Sn4O [Pm-3m] by r2SCAN+rVV10 -> formation energy per atom -0.2 eV per atom
Ti3Co2Cu [P-3m1] by PBEsol+DMFT -> largest screened d-shell local moment in the paramagnetic phase 0.426 μ_B, maximum instantaneous local moment of a d shell 1.646 μ_B, mass enhancement factor 1.490
In2PtPd [Fm-3m], at the lattice parameters of PdNiIn2 by MACE-MPA-0 (machine-learned potential) (remark: without LO-TO splitting) -> highest phonon wavenumber at q = 0 (without LO–TO splitting) 165 cm⁻¹
tetragonal SrC2, under biaxial strain of -1.5% in the (001) plane by HSE06 -> strain perpendicular to the (001) plane 0.278 %
WVZrSi6 [Fmm2] by PBEsol -> near-Fermi-level density of states (DOS, window half-width ≈ 0.2 eV) 0.262 states/eV per atom, Voigt–Reuss–Hill shear modulus 131.3 GPa, modulus of elasticity (Hill average) 315.8 GPa, ν (Hill average) 0.203, polycrystalline longitudinal sound velocity 7.362 km/s, polycrystalline transverse sound velocity 4.495 km/s
MoMn3 [Immm] by OFR2 -> near-Fermi-level density of states (DOS, window half-width ≈ 0.2 eV) 0.991 states/eV per atom, average electron speed at the Fermi level 2.931 10⁵ m/s, spin polarisation near the Fermi level 36.64 %, max. atomic spin moment ms 1.875 μ_B
Bi2InTl3Ba4As2 [Cm] by PBEsol -> B0 32 GPa
InAl3AsBi3 [Amm2] by HISS+SOC (remark: doubtful: the gap is so narrow that the bands may be crossed or inverted) -> computed minimum direct band gap 0.123 eV